Calculated properties

compound & system & functional & remark & increase in potential energy at t = 198.4 fs [eV] \\
\hline
bare MgO(100) surface & one impact of a neutral 35 eV Ar atom, normal incidence, aimed 0.1 Å from the highest atom (O), path passing 0.09 Å from O at the top and 0.10 Å from Mg 2.1 Å below the top, slab at 0 K, depth below the host's highest atom (negative above) & r2SCAN molecular dynamics & the total energy wasn't well conserved; one trajectory, not a mean & 11.62 \\